Computed values

amorphous Si3N4 with 4.3 NH2 and 4.3 NH per nm², etch step (*N)SiF3 + HF(g) → *NH + SiF4(g) (HF breaking the last Si-N back bond; once the site has reacted with 2 HF), at the Si that starts bonded to F at 1.58, F at 1.58, F at 1.58 and N at 1.67 Å, whose 1.67 Å bond breaks, 1.16 nm² cell; r²SCAN+rVV10 (remark: its edge-sharing tetrahedra may be unusually reactive; one patch of a glass that a learned potential made; one site of one small amorphous model; the surface is metastable, as it has a lower form); product N-H bond length (new bond) 1.01 Å